compound, space group, system, theory, remark, energy of substitution [eV]
Nb₃Si₂, P4/mbm, "Sn(Nb) defect (4-fold site), 1 of 18 replaced", r²SCAN, -, 2.15
SZr₂, P6₃/mmc, "Mo(Zr) defect, 1 of 16 replaced", GGA-PBEsol, -, 1.95
GeLa₄PTe₂, P2/m, "Se(P) defect, 1 of 4 replaced", SevenNet-l3i5 (machine-learned potential), -, -0.74
Al₂NiO₄, I4₁/amd, "Ta(Ni) defect, 1 of 4 replaced", DFT-LDA, doubtful: it includes the strain energy of another functional's geometry, -2.26
LaN₂OTa, Fmm2, "P(N) defect (6-fold site), 1 of 16 replaced", r²SCAN+SOC, doubtful: it includes the strain energy of another functional's geometry, 2.96
ILaNa₂O₆, R-3, "F(O) defect, 1 of 18 replaced", SevenNet-l3i5 (machine-learned potential), -, -1.64
Ga₃InP₃Sb, Pmm2, "Ge(Sb) defect, 1 of 4 replaced", DFT-LDA, doubtful: it includes the strain energy of another functional's geometry, 0.01
Ti3Al, Pm-3n, "Ga substituting for Al, 1 in 8", OFR2, doubtful: it includes the strain energy of another functional's geometry, -0.42
SrCu7O12, Im-3, "Zn substituting for Cu (4-fold site), 1 in 14", r²SCAN+rVV10, doubtful: it includes the strain energy of another functional's geometry, -0.80
AlCu₂InNi₂Ti₂, P-4m2, "W(Ti) defect (14-fold site), 1 of 8 replaced", HSE, -, 2.04
Al3P2As, P21, "Si substituting for P (site 2 of 2), 1 in 16", r²SCAN, -, 2.90
FeCo3Ni8, P-31m, "Au substituting for Ni (next to 3 Fe and 9 Ni), 1 in 24", r²SCAN, -, 0.82
PdPtSe₂Te₂, P2₁/c, "Cl(Se) defect, 1 of 8 replaced", rVV10, doubtful, -0.48
GeHf₂Sb, R3m, "Ga(Sb) defect, 1 of 13 replaced", r²SCAN+SOC, doubtful: it includes the strain energy of another functional's geometry, 1.62
GaAl2P2Sb, I-4m2, "In substituting for Ga, 1 in 5", HSE, doubtful: it includes the strain energy of another functional's geometry, 0.22
SrCaHgP2, Cmc21, "Ba substituting for Sr, 1 in 6", MACE-MPA-0 (machine-learned potential), -, 0.07